DFT results

[DD-PBE0 on HSE06 geometries] 4H-SiC (space group P63mc), F on C's site next to vanadium (V, which isn't a vacancy) on Si's site, 4H polytype, charge +2, spin 1, on the hexagonal site of C and the quasi-cubic site of Si, about C1 symmetry: N↑ − N↓ summed over all C atoms = -0.01 electrons, N↑ − N↓ summed over all F atoms = 0.05 electrons, N↑ − N↓ summed over all Si atoms = 0.10 electrons, N↑ − N↓ summed over all V atoms = 1.87 electrons